Calculated properties

SevenNet-0 (machine-learned potential) predicts that rock salt HfN has a bulk modulus of 280 GPa. When it is measured, the bulk modulus is 306 GPa (rock salt). GGA-PBE gives TaNbSe8 (space group P422) a bulk modulus of 48 GPa. GGA-PBEsol gives Sr2TiIrO6 (space group No. 87) a bulk modulus of 192 GPa. GGA-PBEsol gives Y3GaP4 (space group No. 221) (on the lattice of Y3InP4) a bulk modulus of 77 GPa.